Rb2RuCl5Br (space group No. 107), (100) surface, 3.5 Å film by DFT-r2SCAN => nearest-neighbor distance averaged over all atoms 2.574 Å, slab thickness d between the centres of the outermost atoms 3.322 Å, shortest interatomic distance 2.342 Å
intermetallic YbNiAl (space group No. 189), (10-10) surface, 5.7 Å film by DFT-r2SCAN => nearest-neighbor distance averaged over all atoms 2.594 Å, slab thickness d between the centres of the outermost atoms 4.862 Å, shortest interatomic distance 2.474 Å